PBEsol+U predicts that monoclinic ZrZn$_{2}$O$_{4}$ (space group C2/m) has a calculated bandgap energy of 2.98 eV.

DFT (r2SCAN) gives rhombohedral Mg$_{3}$BeTeS$_{3}$ (space group R3m) a formation energy from the elements of -1.29 eV/atom.